First-principles data

- ZnCdTl₂F₆ (P4/mmm): LDA calculated Eg^dir 3.710 eV
- W₂Ti (I4/mmm): r²SCAN+rVV10 in-plane ρ0 × λ (⊥ c) 5.622 10⁻¹⁶ Ω m², ρλ along the c-axis 12.28 10⁻¹⁶ Ω m², energy per atom referenced to the P-3m1 structure 30.62 meV per atom
- SrCdO2 (R-3m): PBEsol volume per atom 14.6 Å3/atom
- Cu₃LaB (Pm-3m): r2SCAN volume per atom 15.2 Å3/atom
- NbZn2Mg (P4/mmm): SevenNet-l3i5 (machine-learned potential) bulk modulus B0 102 GPa
- HgZn₂CdSeTe₃ (Cm), (001) in-plane biaxial strain of +2%: HSE06 calculated Eg^dir 1.136 eV, strain energy Es 3.913 meV per atom, average in-plane normal stress (+ tensile, − compressive) 1.012 GPa
- PtRhSc₂ (P4/mmm): MACE-MPA-0 (machine-learned potential) (remark: without LO-TO splitting) highest phonon wavenumber at q = 0 (without LO–TO splitting) 260 1/cm
- ordered In₀.₅Al₀.₅P (P3m1), at 4 GPa: r2SCAN volume per atom 21.9 Å3/atom
- TiHfSi (P4/nmm), +1.6% [110] uniaxial strain: WC density of states within about 0.2 eV of the Fermi energy 0.834 states/eV per atom
- ordered Ga₀.₂₅Al₀.₇₅As (R3m): r2SCAN softest optical mode frequency at q = 0 (negative if unstable) 57.47 1/cm, orientation-averaged phonon thermal conductivity at 300 K 47.39 W/m-K, lattice thermal conductivity perpendicular to the c axis at 300 K 54.48 W/m-K, average lattice thermal conductivity of the isotopically pure crystal at 300 K 47.89 W/m-K
- In₂Pd₂MgBa (P-3m1): PET-OMAD-S (machine-learned potential) volume per atom 24.1 Å3/atom
- AuAg₂MnS₄ (I-42m), (001) in-plane biaxial strain of +0.5%: r²SCAN+rVV10 volume per atom 21.2 Å3/atom
- CaFr₂H₄ (I4/mmm): r2SCAN volume per atom 24.2 Å3/atom
- Sr3CaAg8 (Cm): HSE06 volume per atom 25.9 Å3/atom
- GaCa₃O (Pm-3m), (001) in-plane biaxial strain of +0.8%: LDA (remark: doubtful: the k-mesh, or the interpolation on it, may be too coarse) strain energy Es 0.688 meV per atom, average in-plane normal stress (+ tensile, − compressive) 0.772 GPa
- orthorhombic Ta₃N₅, (010) in-plane biaxial strain of +2.25%: r2SCAN calculated Eg^dir 1.767 eV